Calculated properties

| crystal | theory | remark | E$_{ex}$ for descent of the step (from the upper edge) [eV] | ESB for descent by exchange (descent transition state relative to terrace transition state) [eV] |
|---|---|---|---|---|
| single Ir adatom at an A-type step on Ir(111) with In in every other edge site | DFT (PBEsol) | the same calculation in r2SCAN+rVV10 missed its lab check on barriers; the adatom is metastable, as it's lower once it enters or rearranges the surface; the added element's arrangement is assumed | 0.207 | -0.408 |